compound; system; functional; remark; 0 K thermochemical limit for the reaction [eV]
process PtOF2(g) + e⁻ → PtF2(g) + O⁺(g) + 2e⁻; -; B2GP-PLYP-D3(BJ)//ωB97X-D3(BJ); not checked against measurements; 16.10
gas-phase dissociative electron attachment e⁻ + Ta(O)Me3 → TaMe3 + O⁻; -; CCSD(T)//ωB97X-D3(BJ); "not checked against measurements; a ground state's spin is unsure"; 7.33
gas-phase dissociative electron attachment e⁻ + GaH(NMe2) → GaH⁻ + NMe2; -; PBE0-D3(BJ)//ωB97X-D3(BJ); not checked against measurements; 1.42
reaction ScF2(g) + e⁻ → ScF⁺(g) + F(g) + 2e⁻; -; r²SCAN-D4//ωB97X-D3(BJ); not checked against measurements; 13.07
gas-phase dissociative electron attachment e⁻ + SiH2(iBu) → SiH(iBu)⁻ + H; -; B2GP-PLYP-D3(BJ)//ωB97X-D3(BJ); not checked against measurements; 2.11
gas-phase ion-pair formation e⁻ + SiEtF3 → SiEtF2⁺ + F⁻ + e⁻; -; r²SCAN-D4//ωB97X-D3(BJ); not checked against measurements; 11.19
electron-impact dissociative attachment of BiOCl gas forming BiCl and O⁻; -; ωB97M-V//ωB97X-D3(BJ); not checked against measurements; 1.79
gas-phase ion-pair formation e⁻ + ZnMe(OiPr) → Zn(OiPr)⁻ + CH3⁺ + e⁻; -; PBE0-D3(BJ)//ωB97X-D3(BJ); not checked against measurements; 11.47
gas-phase dissociative ionization e⁻ + Hf(OMe)4(NCMe) → Hf(OMe)3(NCMe) + OCH3⁺ (rearranged) + 2 e⁻; NCMe: acetonitrile; r²SCAN-D4//ωB97X-D3(BJ); not checked against measurements; 11.36
gas-phase dissociative electron attachment e⁻ + GeH3Me → GeH3 + CH3⁻; -; B2GP-PLYP-D3(BJ)//ωB97X-D3(BJ); not checked against measurements; 3.33
gas-phase dissociative ionization e⁻ + Cu(OH)(Me-amd) → Cu(OH) + Me-amd⁺ (rearranged) + 2 e⁻; Me-amd: N,N'-dimethylacetamidinato; PBE0-D3(BJ)//ωB97X-D3(BJ); not checked against measurements; 10.97
the gas-phase ion-pair formation e⁻ + Si(NCO)4 → Si(NCO)3⁺ + NCO⁻ + e⁻; -; B2GP-PLYP-D3(BJ)//ωB97X-D3(BJ); not checked against measurements; 9.05
process OF2(g) + e⁻ → OF(g) + F⁺(g) + 2e⁻; -; CCSD(T)//ωB97X-D3(BJ); not checked against measurements; 18.95
electron-induced dipolar dissociation of gaseous IF3 into F⁻ and IF2⁺; -; PBE0-D3(BJ)//ωB97X-D3(BJ); not checked against measurements; 9.61
process CF2ClBr(g) + e⁻ → CFClBr(g) + F⁺(g) + 2e⁻; -; PBE0-D3(BJ)//ωB97X-D3(BJ); -; 22.14
process TaF5(g) + e⁻ → TaF4(g) + F⁺(g) + 2e⁻; -; CCSD(T)//ωB97X-D3(BJ); not checked against measurements; 23.34
gas-phase dissociative ionization e⁻ + FeCpH(CO) → FeCpH⁺ (rearranged) + CO + 2 e⁻; -; PBE0-D3(BJ)//ωB97X-D3(BJ); not checked against measurements; 8.60
process HfCl2I(g) + e⁻ → HfClI(g) + Cl⁺(g) + 2e⁻; -; ωB97M-V//ωB97X-D3(BJ); "not checked against measurements; spin-contaminated"; 18.05
dissociative (e,2e) ionization of gas-phase GeCl2(NH2) to NH2⁺ and neutral GeCl2; -; PBE0-D3(BJ)//ωB97X-D3(BJ); not checked against measurements; 12.75
the gas-phase dissociative ionization e⁻ + CFCl2Br → CFCl2⁺ + Br + 2 e⁻; -; CCSD(T)//ωB97X-D3(BJ); -; 10.72
process SnH2(C2H4)(g) + e⁻ → SnH(C2H4)(g) + H⁺(g) + 2e⁻; -; r²SCAN-D4//ωB97X-D3(BJ); not checked against measurements; 16.08
gas-phase dissociative ionization e⁻ + MoCpMe(CO) → MoMe(CO) + Cp⁺ + 2 e⁻; -; r²SCAN-D4//ωB97X-D3(BJ); "not checked against measurements; a ground state's spin is unsure"; 12.01
gas-phase dissociative ionization e⁻ + SiH2(OEt) → SiH2⁺ + OEt + 2 e⁻; -; B2GP-PLYP-D3(BJ)//ωB97X-D3(BJ); "not checked against measurements; a structure keeps a stray imaginary mode"; 12.71
process SiBrI3(g) + e⁻ → SiI3(g) + Br⁺(g) + 2e⁻; -; ωB97M-V//ωB97X-D3(BJ); not checked against measurements; 15.28
gas-phase dissociative electron attachment e⁻ + InCl(NEtMe) → In(NEtMe)⁻ + Cl; -; B2GP-PLYP-D3(BJ)//ωB97X-D3(BJ); not checked against measurements; 2.29
gas-phase ion-pair formation e⁻ + GeF4(NHMe2) → GeF3(NHMe2)⁺ + F⁻ + e⁻; -; ωB97M-V//ωB97X-D3(BJ); not checked against measurements; 8.45
the gas-phase ion-pair formation e⁻ + Si(OH)(OEt) → Si(OH)⁺ + OEt⁻ + e⁻; -; B2GP-PLYP-D3(BJ)//ωB97X-D3(BJ); not checked against measurements; 9.78
e + W(CO)2(NO) → NO + W(CO)2+ + 2e (dissociative ionization, gas phase); -; PBE0-D3(BJ)//ωB97X-D3(BJ); "not checked against measurements; a ground state's spin is unsure"; 10.72
gas-phase dissociative electron attachment e⁻ + Zr(vinyl)(OMe)3 → Zr(vinyl)(OMe)2⁻ (rearranged) + OCH3; -; r²SCAN-D4//ωB97X-D3(BJ); "not checked against measurements; a ground state's spin is unsure"; 4.62
the gas-phase dissociative electron attachment e⁻ + Co(OH)2 → Co(OH)⁻ + OH; -; r²SCAN-D4//ωB97X-D3(BJ); not checked against measurements; 3.10
the gas-phase dissociative ionization e⁻ + CF3CF=CHF → CHFCFCF2⁺ + F + 2 e⁻; parent molecule: (Z)-1,2,3,3,3-pentafluoropropene; r²SCAN-D4//ωB97X-D3(BJ); -; 12.74
gas-phase dissociative ionization e⁻ + Ta(OMe)4 → Ta(OMe)3 + OCH3⁺ (rearranged) + 2 e⁻; -; ωB97M-V//ωB97X-D3(BJ); not checked against measurements; 10.90